1. α-cristobalite SiO2(101) with a single-silanol density of 4.9 nm⁻², band of the symmetric Si-C stretch of CH3 bonded to Si (mixed with the symmetric Si-O stretch of O bonded to two Si; one mode per cell) at the reacting site before the step O-SiMe3* + WF6 → O-WF5* + SiMe3F (earlier: SiMe3(NMe2) binds at O-H and loses NMe2 as HNMe2), 1.6 nm² cell: PBEsol (remark: such values missed their lab check in r2SCAN+rVV10; less sure, as it couples to atoms that were held) harmonic vibrational frequency 586 cm^-1
2. monoclinic HfO2(001) on amorphous SiO2, O vacancy (charge -2; 5.9 Å into the monoclinic HfO2 from the interface; nearest its centre are Hf at 1.8 Å, Hf at 1.9 Å and Hf at 2.0 Å) in a stack: PBEsol on HSE06 geometries (remark: atoms' shifts narrowly missed their lab check; one small model of the interface) defect-induced initial-state O 1s core-level shift for one atom 3.6 Å from the defect center -0.40 eV, initial-state Hf 4f core-level shift (CLS) in binding energy due to the defect for a single atom at 3.6 Å from its centre (lower in value of 2 inequivalent sites there) -0.65 eV, defect-induced ΔE_B(Hf 4f) (initial state, one atom 3.6 Å from the defect center, higher of 2 distinct values there) -0.24 eV
3. beta-Ga2O3 [C2/m, no. 12], substitutional Zn on the Ga site paired with Li in an interstitial position, charge +1, spin 1/2, on the Ga site with 4 O at a mean 1.84 Å, about C1 symmetry, nucleus: O with 3 Ga at 1.88 to 2.03 Å, 2.31 Å from the atom with the most spin: DD-PBE0 on HSE06 geometries ¹⁷O A_iso -68.6 MHz, uniaxial hyperfine constant b of the oxygen-17 nucleus (A∥ = a + 2b) -53.8 MHz, eQV_zz/h at the ¹⁷O nucleus -1.07 MHz, Voronoi spin population of the atom 0.320 electrons
4. 2H-AlN, substitutional Ge on the Al site paired with substitutional Zn on the Al site, charge +1, spin 1/2, about C1 symmetry, nucleus: N with 3 Al at 1.85 to 1.89 Å and 1 Zn at 1.95 Å, 3.29 Å from the atom with the most spin: HSE06 isotropic hyperfine parameter A_iso of ¹⁴N 2.48 MHz, ¹⁴N anisotropic hyperfine constant b (A∥ = a + 2b) 3.59 MHz, quadrupolar coupling constant C_Q for nitrogen-14 1.09 MHz, asymmetry of the EFG tensor 0.40, Voronoi spin population of the atom 0.067 electrons, N_s↑ − N_s↓ in the atom's PAW sphere 0.002 electrons
5. hydroxylated monoclinic HfO2 (-111) facet with 2.3 terminal OH and 2.3 μ-OH groups per nm², surface Hf atom (bonded to 6 O, and to F of the adsorbate; 1.6 Å below the adsorbate-free surface's top heavy atom; one of 2 alike) beside intact adsorbed TaF5, coverage 0.76 per nm²: HSE06 ΔSCF on r2SCAN+rVV10 geometries (remark: its lab check passed, but had no case like this; partly dissociated, with a bond stretched by over 18%; its calibration, in a metal, may not carry over; a bond of the surface opens; less sure for a transition metal in a compound) Hf 4f7/2 BE (vs. E_vac of the adsorbate-free surface, one-point calibration to experiment) 21.73 eV
6. bare Cu(111), O atom (bonded to C and Al, and to Cu of the surface; one of 2 alike) of intact adsorbed Al(OMe)3, coverage 1.14 per nm²: PBEsol ΔSCF on r2SCAN+rVV10 geometries (remark: its lab check passed, but had no case like this) BE(O 1s) relative to the Fermi edge with single-line experimental calibration 531.21 eV
7. Rh(acac)3* → Rh(acac)2* + acac* on CO-modified Rh(111) (CO coverage 3.8 nm⁻²), 1.57 nm² cell, acac: acetylacetonate: optB88-vdW//rev-vdW-DF2 (remark: the same calculation in rev-vdW-DF2 missed its lab check on clean surfaces' barriers; DFT didn't follow the whole path; the clean surface's value is doubtful) transition-state energy relative to that on the clean surface, both referenced to the gas phase -0.21 eV
8. phosphorus grain-boundary diffusion along the CSL Σ5 (210)[001] symmetric tilt boundary in face-centred cubic iridium: RPBE (remark: the same calculation in r2SCAN missed its lab check) excess energy of P on a substitutional site over the most favorable P configuration there 0.00 eV, energy of the P_Ir–V_Ir pair relative to the most stable P state there 0.77 eV, energy difference between the P interstitial or interstitialcy and the most stable state of P there 0.10 eV
9. a-In-Ga-O (cation ratio In:Ga = 1:2), O atom (bonded to 2 In and 1 Ga; 2.11 Å from the defect) at an O vacancy (charge +2; the missing O was bonded to 1 In and 2 Ga; nearest metals In at 2.1 Å, Ga at 2.2 Å, Ga at 2.4 Å, Ga at 3.0 Å and Ga at 3.7 Å): r2SCAN (remark: such values missed their lab check; a learned potential made the glass; includes a lasting rearrangement of the glass) ¹⁷O quadrupolar coupling constant C_Q 5.54 MHz, asymmetry η_Q of the quadrupole coupling tensor 0.47
10. amorphous Zr2Al2O7, reaction Zr-O + NH3 → Zr-NH2 + H-O of one molecule with one Zr-O bond, at one 2.02 Å bond picked as typical, with the attacked Zr bonded to 7 O, and the leaving O to 1 Al and 2 Zr at angles of 106° and 121° to the bond: r2SCAN on r2SCAN+rVV10 geometries (remark: barely checked against measurements; a learned potential made the glass; other bonds change too; probably about 0.2 eV too low, to judge by coupled cluster on molecules; the search is unsure in glasses with a metal; includes the molecule's move from another atom, where it may react more easily; the attacked bond doesn't fully break) ΔE‡ relative to the molecule's lowest minimum beside the bond 0.43 eV
11. Cu at the Σ3 (111)[1-10] STGB in bcc W, interstitial, 1.44 solute atoms per nm²: PBEsol + Landauer transport (remark: the same calculation in r2SCAN missed its lab check on pure metals' clean boundaries; may not be converged) Δγ_GB (specific resistance change from the clean GB) -0.21 fΩ m², area-specific resistance 1.21 fΩ m², mean electron reflection probability 52.8 %, Landauer conductance per unit area 0.4380 ×10¹⁵ S/m²
12. As monovacancy near the interface of HfO2-capped, Ga-terminated GaAs(001), 1.8 Å into the GaAs from interface 1, the upper cation-terminated (001) face of GaAs against HfO2, at a site bonded to 4 Ga: HSE06 (remark: one site in one model; includes a wider rearrangement of the stack; not converged with the cell's size; this method missed its lab check) U_eff (q = -1) 0.80 eV
13. a shorted capacitor of tetragonal (P4mm) KNbO3 (001) between Ir-ended IrAl(001) electrodes, 16 cation planes thick, ending in NbO2 below and KO above, CsCl-type IrAl strained to fit the film, abrupt single-domain model, polarized toward the top interface, reached by spontaneous reversal from the opposite polarity: RPBE on r2SCAN+rVV10 geometries (remark: not checked against measurements; the electrode is strained by up to 6.1%; sensitive to the k-mesh; carriers spilled into the film in r2SCAN+rVV10, so barriers and fields reflect a pinned band edge, not the interface) out-of-plane electric field E_z inside the film (negative if antiparallel to P) -1.2 MV/cm
14. amorphous SiO2 with one OH group to six Si (modelled as Si36O75H6), one Cl2 molecule, at one cell's lowest site, centred 3.03 Å from the nearest atom of the undisturbed glass, closest contact Cl to H 2.29 Å: r2SCAN on r2SCAN+rVV10 geometries (remark: not checked against measurements; the glass is a bond-switching model) solution energy (relative to the free gas, negative if bound) -0.20 eV
15. cubic Y2O3 [Ia-3], Hf on Y's site next to Si on Y's site, charge 0, on the Y site with 6 O at 2.25 to 2.33 Å, atom: Si with 3 O at 1.70 to 1.71 Å and 3 Y at 2.91 to 3.02 Å, part of the defect: r2SCAN ΔSCF (remark: such values missed their lab check; the frozen core may make Si's shifts 10 to 20% too large) Si 2p XPS chemical shift vs. Si on the Y site (q = +1) -1.72 eV, initial-state term of ΔE_B(Si 2p) (reference: Si on the Y site, defect charge +1) -1.21 eV, final-state contribution to the Si 2p core-level shift relative to Si on the Y site in charge state +1 -0.51 eV
16. O vacancy near the o-Hf0.5Zr0.5O2(100)/a-Al2O3 interface, 4.2 Å into the amorphous Al2O3 from interface 1, at a site bonded to 3 Al: HSE06 (remark: one site in one model; this method missed its lab check) Fermi contact coupling of 27Al at the atom carrying the most spin, charge state +1 811.8 MHz
17. a-InGaZnO4 (low density, 5.53 g/cc), O atom (neighbours Ga at 1.82 Å (which has 4 O), In at 2.04 Å (5 O), In at 2.26 Å (4 O); 3.21 Å from the defect) at an O vacancy (charge 0; the missing O was bonded to 2 In and 1 Ga; nearest metals In at 1.9 Å, In at 2.0 Å, Ga at 2.9 Å, Zn at 3.9 Å and Zn at 4.0 Å), 1 eV broadening, energy scale calibrated to ZnO's measured peak: r2SCAN with a full core hole (remark: not checked against measurements; a learned potential made the glass) peak absorption cross section at the oxygen K edge (1st peak out of 3) 0.91 Mb, O K-edge absorption cross section at the 2nd of 3 peaks 0.86 Mb, O K-edge absorption cross section at the 3rd of 3 peaks 0.38 Mb
18. Mo2C [Pbcn, no. 60], Sb solute, rich limits set by the pure elements or spontaneous vacancies, ignoring other compounds: optB86b-vdW on r2SCAN geometries (remark: not checked against measurements) activation energy for interstitial diffusion at equilibrium under Mo-rich conditions, referenced to the most stable site 4.12 eV, activation energy for interstitial diffusion at equilibrium under C-rich conditions, referenced to the most stable site 4.40 eV
19. Te-substituted GaP (F-43m, 3.12% Te occupancy on the P site, 7.7×10²⁰ cm⁻³), periodic array of neutral dopants, at the undoped r2SCAN lattice, no spin-orbit coupling: TASK on r2SCAN geometries (remark: not checked against measurements) E_V(doped) − E_V(undoped) with the host cores aligned -0.026 eV, VBM spectral weight 99 %, Te character of the VBM 3.3 %, host-core-aligned shift of the conduction band minimum (CBM) with doping -0.086 eV, CBM spectral weight 95 %, projection of the CBM state onto Te 2.5 %
20. c-BN, substitutional C on the N site paired with substitutional S on the N site, charge +1, spin 1/2, about Cs symmetry, nucleus: N with 4 B at 1.55 to 1.58 Å, 2.56 Å from the atom with the most spin: r2SCAN on HSE06 geometries quadrupolar coupling constant C_Q for nitrogen-14 0.48 MHz, Voronoi spin population of the atom 0.062 electrons
21. α-AlF3(01-12), five-coordinated site, ligand transfer F* + CCl4 → Cl* + CFCl3, which hands Cl to a top Al atom (originally bonded to 5 F), 1.92 nm² cell: r2SCAN+rVV10 (remark: this method missed its lab check on barriers; the ligand ends on another atom; the saddle may be that of another motion) overall barrier including desorption (largest rise from any state to a later one) 0.78 eV
22. tetragonal P42/nmc Hf0.5Zr0.5O2 with K substituting 6.25% of the cation sites and charge-compensating vacancies on 4.69% of the O sites, stress-free, one quasi-random Hf15Zr15K2O61 cell: HSE06 on r2SCAN+rVV10 geometries (remark: the same calculation in r2SCAN+rVV10 missed its lab check; a more distorted form of the stress-free polar phase is lower; the tetragonal cell is distorted, and is tetragonal only on average) relative energy (polar Pca2_1 phase = 0) -56.8 meV per formula unit
23. NiSi [Pnma], randomly placed Ag atoms on Ni sites, 3.1 per 100 lattice sites, or 6% of the Ni sites: r2SCAN on PBEsol geometries estimated relative weight of Ni states in the Fermi-level PDOS 77 %, estimated relative weight of Si states in the Fermi-level PDOS 20 %, estimated relative weight of Ag states in the Fermi-level PDOS 2 %
24. gaseous Sc(NMe2)3, name: tris(dimethylamido)scandium: binary-encounter-Bethe (BEB) theory on Hartree-Fock orbitals with an ωB97M-V threshold (remark: not checked against measurements) electron-impact total ionization cross section (TICS) at 50 eV 25.6 Å², electron-impact total ionization cross section (TICS) at 70 eV 27.2 Å², electron-impact total ionization cross section (TICS) at 100 eV 26.6 Å², electron-impact total ionization cross section (TICS) at 200 eV 21.2 Å², electron-impact total ionization cross section (TICS) at 500 eV 12.5 Å², electron-impact total ionization cross section (TICS) at 1000 eV 7.58 Å²